DFT results

## Pb15NiS32 (space group C2), (010) surface, no spin
r2SCAN results
surface energy: 0.3 J/m2

## (041)-oriented InTe3 surface (space group #63)
r2SCAN+rVV10 results
surface energy: 0.3 J/m2

## (10-13)-oriented ZrMo3O8 surface (space group #164)
r2SCAN results
remark: may be polar
surface energy: 1.6 J/m2

## (110)-oriented Sn(PO4)(OH)·H2O surface (space group #14)
r2SCAN results
surface energy: 0.4 J/m2

## (0001)-oriented 4Hb-TaS2 surface
r2SCAN+rVV10 results
surface energy: 0.2 J/m2

## (111)-oriented ordered Na1.5Li0.5Mo3Se4 surface (space group #2)
r2SCAN results
surface energy: 0.5 J/m2

## (001)-oriented La3GeTe2 surface (space group #139)
r2SCAN+rVV10 results
surface energy: 0.5 J/m2

## (001)-oriented Pt7Cu3Al2 surface (space group #12)
r2SCAN results
surface energy: 1.1 J/m2

## (210)-oriented ullmannite-type BiIrSe surface
r2SCAN results
remark: may be polar
surface energy: 1.1 J/m2

## (110)-oriented Ni21B20 surface (space group #12), spin-restricted
r2SCAN results
surface energy: 1.7 J/m2

## (001)-oriented ErRh3Be2 surface (space group #74)
PBEsol results
surface energy: 2.1 J/m2

## (0001)-oriented Nb4N5 surface (space group #187)
r2SCAN results
surface energy: 1.0 J/m2

## Mg4ZnS5 (space group P2/m), (102) surface
r2SCAN+rVV10 results
surface energy: 0.7 J/m2

## NiIn8Se6 (space group Pnnm), (230) surface, no spin
r2SCAN+rVV10 results
remark: perhaps lowered by a distortion
surface energy: 0.5 J/m2

## (101)-oriented In14AlSb3As12 surface (space group #82)
r2SCAN results
surface energy: 0.7 J/m2

## Hf7Zr8WO32 (space group I-42m), (112) surface
r2SCAN results
surface energy: 1.3 J/m2